Task: estimate the HSE result for Ir replacing Zr in monoclinic zirconium oxide (P21/c) (charge +3, spin 2, about C1 symmetry, nucleus: Zr with 7 O at 2.04 to 2.26 Å, 3.23 Å from the atom with the most spin) (remark: not checked against measurements).
Answer: quadrupole coupling eQVzz/h of ⁹¹Zr 23.8 MHz and field-gradient asymmetry η 0.47